Fe2Ni3Al5 (C2/m) was studied in PBEsol, where its volume per atom equals 11.6 A^3/atom.